Simulation summary

crystal & functional & remark & adsorption energy at the most stable site, relative to the isolated atom (positive = bound) [eV] & saddle-point energy for permeation relative to the free atom [eV] & ΔE at the most stable site, relative to an adatom on the defect-free sheet [eV] & ΔETS for passing through the sheet (ref. adatom on pristine sheet) [eV] \\
\hline
one Ti atom on free-standing monolayer 1H-MoS2 with one S vacancy in the upper face, at 4% biaxial tension & HSE06+rVV10 on r2SCAN+rVV10 geometries & the same calculation in r2SCAN+rVV10 missed its lab check & 5.43 & -2.96 & -2.29 & 0.18 \\